| formula | symmetry | observed | theory | remark | theoretical smallest direct gap [eV] |
|---|---|---|---|---|---|
| ZrSn2Se6 | C2/m, #12 | - | LAK | - | 0.913 |
| rhombohedral barium titanium oxide | - | BaTiO3 (P4mm): smallest direct gap = 3.05 eV (298 K, optical absorption) | PBEsol+U | doubtful | 2.354 |